Calculations on the reaction [C6H6N]* + MoO2Cl2 → Cl* + [C6H6N]MoO2Cl at a full inhibitor layer of aniline (bound by aniline + OH* → C6H6N* + H2O; 4.3 per nm²) on amorphous InGaZnO4 with 6.9 OH per nm² (1.16 nm² cell, gas at 10 Pa) with transition-state theory on r²SCAN+rVV10 (remark: not checked against measurements; from a constrained structure, not a true saddle; one patch of a glass that a learned potential made; the slab has a lower form; with estimated vibrations) yield an Arrhenius activation energy of the reaction from the adsorbed state at 400 °C of 0.73 eV, a lg(A/s⁻¹) for the forward reaction of the adsorbed reactant, T = 400 °C of 12.7, a common logarithm of the forward reaction rate coefficient (per second, from the adsorbed state) at 400 °C of 7.3, a log10(k_rev/s⁻¹) at 400 °C of 5.5 and a log10 of the reactive sticking probability at 400 °C of -5.6.

Calculations on interstitial B at the Σ5 (210)[001] symmetric tilt grain boundary in fluorite NiSi2 (one solute per 1.30 nm² of boundary area) with RPBE (remark: not checked against measurements; the fracture surfaces are metastable; the cut leaves faces that lie above the crystal's plain ones) yield a ΔW_sep per solute atom (Rice-Wang), as-cleaved solute site, negative for embrittlement of 0.27 eV.

With RPBE//rev-vdW-DF2, we obtain for the splitting of surface-bound BF into adsorbed boron and fluorine atoms on Mo(321) an activation energy (E_a) relative to the adsorbed reactant state of 0.69 eV.

With r²SCAN+rVV10, we obtain for Ir_2 on TiN(111) whose next N layer is fully replaced by NH (prior to any reaction with the substrate) (remark: this method missed its lab check; a lower flat form between the capping groups may have been missed; rests on an intact structure that is metastable against reacting with the surface; an idealized termination) an energy of the heaped or upright form less the flat-lying form of -1.48 eV.

Calculations on a H–N defect pair (H_{i}–N_{i}) in gallium nitride GaN (lowest-energy structure taken separately for each charge) with DD-r²SCAN (remark: not checked against measurements) yield a relaxation volume (charge state +1, electron reservoir at the VBM) of 13.9 Å^3, a relaxation volume of the defect with charge +1, electron chemical potential at the CBM of 20.0 Å^3, a change in formation energy per unit tensile biaxial strain in the (001) plane for charge state +1 with the Fermi level at the valence band maximum of -313 meV/%, a dE_f/dε for uniaxial stress ∥ [100] (ε > 0 in tension, q = +1, E_F = E_VBM, min. over orientations) of -149 meV/% and a strain coefficient of the formation energy (tension positive) for uniaxial loading along [100] with free lateral relaxation, most positive over orientations, charge +1, Fermi level at E_V of -44 meV/%.

With ωB97M-V/C-PCM//B3LYP-D4, we obtain for Si–O bond cleavage in Si(OSiH3)3-OH (a cluster model of SiO2) by H3PO4 in aqueous solution (associative alternative to the lowest reaction path identified, at 1 M etchant with 3 more explicit waters) (remark: this method missed its lab check) a free energy of activation ΔG_act (25 °C, max. rise from reactants or any prior minimum) of 76.1 kJ/mol.

With PBE0-D3(BJ)//ωB97X-D3(BJ), we obtain for the gas-phase dissociative electron attachment e⁻ + AuMe(C2H4) → AuMe⁻ + C2H4 (remark: not checked against measurements) a reaction threshold energy from thermochemistry at 0 K of 0.64 eV.

Calculations on He_i at the (0001) triple Shockley SF (5,3) in SiC (P63mc, no. 186) (4H stacking, Zhdanov indices ordered towards the Si face, total charge 0 e) with r²SCAN (VASP) (remark: not checked against measurements) yield a minimum segregation energy over sites in or beside the fault (negative for attraction) of -0.004 eV.

With r²SCAN+rVV10, we obtain for a loss peak (mostly the scissor of NH2 bonded to Si) in the infrared difference spectrum (after less before, reacting groups only, field normal to the surface, 20 cm-1 line width) of the step N-H* + SiH3(NiPr2) → N-SiH3* + HNiPr2 on β-Si3N4(0001) with 6.0 NH2 and 6.0 NH per nm² (1.5 nm² cell) (remark: not checked against measurements; the product may have lower forms) an I_IR lost per cell (one line of equal height) of 35 km/mol.

With transition-state theory on rev-vdW-DF2//r²SCAN+rVV10, we obtain for the reaction AlMe3 → AlMe2* + Me* (AlMe3 = trimethylaluminium) at a full inhibitor layer of bis(dimethylamino)dimethylsilane (bound by SiMe2(NMe2)2 → SiC6H17N2* + ½ H2; 1.9 per nm²), less one molecule per cell, on clean (0001) facet of Ru (1.57 nm² slab cell, gas phase at 10 Pa) (remark: not checked against measurements; an unconfirmed saddle; the product can fall back, so it assumes a further step that takes 1 s; with estimated vibrations) a log10 of the site-normalised net rate (s⁻¹) at 150 °C, parallel reactions not considered of 4.4, a log10 of the site-normalised net rate (s⁻¹) at 250 °C, parallel reactions not considered of 4.0 and a log10 of the site-normalised net rate (s⁻¹) at 350 °C, parallel reactions not considered of 2.8.

With LAK on r²SCAN geometries, we obtain for an O atom (bonded to 1 Ga and 2 Zn at 1.85 to 1.94 Å) in amorphous In-Ga-Zn oxide (In:Ga:Zn = 1:3:2) (defect-free, quenched sample 3) (remark: such values missed their lab check; a learned potential made the glass) a ¹⁷O QCC (C_Q) of 4.78 MHz.

Calculations on a Si dangling bond (backed by three O) with added H near the interface of SiO2 on Si(001) (model 4) (3.8 Å into the amorphous SiO2 from interface 1) with HISS (remark: one site in one model; a lower structure may be missing; the same calculation in HSE06 missed its lab check) yield a passivation energy relative to H2 molecules (negative if exothermic) with the Fermi level at Si midgap of -1.33 eV.

Calculations on dissociative electron attachment to gas-phase Se(NH2) giving Se⁻ + NH2 with CCSD(T)//ωB97X-D3(BJ) (remark: not checked against measurements) yield a reaction threshold energy from thermochemistry at 0 K of 0.70 eV.

Calculations on the band of the antisymmetric C-H stretch of CH3 bonded to O (4 modes per cell) at the reacting site after the step O-H* + SiPh(OMe)3 → O-SiPh(OMe)2* + MeOH on amorphous SiO2 with 4.1 OH per nm² (1.5 nm² cell) with rev-vdW-DF2 (remark: one small patch, and a learned potential made the glass; the product may have lower forms) yield an average length of the stretching bonds of 1.101 Å.

Calculations on wurtzite GaN with Sc on 20.8% of the cation sites (stress-free, one quasi-random Ga38Sc10N48 cell) with LDA (remark: not checked against measurements) yield a longitudinal bulk acoustic wave velocity along the c axis, open circuit of 7.43 km s⁻¹.

With r²SCAN+rVV10, we obtain for tetragonal (P42/nmc) Hf0.5Zr0.5O2 with Sc on 6.25% of the cation sites and compensating vacancies on 1.56% of the O sites (clamped to the polar phase's (001) plane at -1% biaxial strain, in its own lowest orientation, one quasi-random Hf15Zr15Sc2O63 cell) a mass per unit volume of 8.120 g/cm^3 and an effective polar vibrational mode frequency of 201 cm⁻¹.